First-principles data

Calculations on a Zr atom occupying an In lattice site in tetragonal AgInS2 (doped with 25% zirconium) with BLYP (remark: doubtful: the moment doesn't fit the electron count, so bands are partly filled on this k-mesh) yield a net spin moment of the cell of 0.625 μB and a largest spin moment on one atom of 0.282 μB.